| Formula | Case | Theory | Hole effective mass (harmonic mean over directions) [m₀] | Total energy per atom referenced to zero strain [meV per atom] | Average in-plane normal stress (+ tensile, − compressive) [GPa] |
|---|---|---|---|---|---|
| pyrochlore La2Ti2O7 | (001) in-plane biaxial strain of +3% | r2SCAN meta-GGA | 0.668 | 21.48 | 8.842 |